w-AlN, Mn_Al defect, charge -1, spin 5/2, about C3v symmetry, nucleus: Mn with 4 N at 2.06 to 2.08 Å, part of the defect and with the most spin by PBEsol on HSE06 geometries (remark: transition-metal guests' couplings missed their lab check; the orbital term is left out, and may be large) => ⁵⁵Mn isotropic hyperfine coupling constant -87.3 MHz, ⁵⁵Mn dipolar HFC constant (A∥ − A_iso)/2 0.35 MHz